DFT results

crystal & space group & case & method & remark & interaction energy of the pair (negative for attraction) [eV] \\
\hline
triclinic Bi3 Cl2 Sb9 Se10 Te6 & P1 & intermediate pair & MACE-MPA-0+D3(BJ) (machine-learned potential) & - & 0.087 \\
orthorhombic As1 Ni11 Si4 & Amm2 & two solute atoms near each other & HSE06 & doubtful: it includes the strain energy of another functional's geometry & 0.517 \\
monoclinic Ge7 Sb1 Si16 & Pm & intermediate pair & LDA & doubtful: it includes the strain energy of another functional's geometry & 0.192 \\
monoclinic As2 In6 P4 Sb1 Sn1 & C2 & intermediate pair & HSE06 & doubtful: it includes the strain energy of another functional's geometry & -0.011 \\